LaCuHf2O6 (#123) | revPBE | calculated smallest valence-to-conduction band gap at the same k-point 1.155 eV